1. clean monoclinic ZrO2(001) surface, etch step *Zr + *OH + HF(g) → *Zr-F + H2O(g) (HF turning OH into H2O; once the site has reacted with 1 HF), simulation cell with a 1.07 nm² cross-section parallel to the surface: r²SCAN+rVV10 (remark: the surface is metastable, as it has a lower form) product-state length of the new Zr-F bond 2.05 Å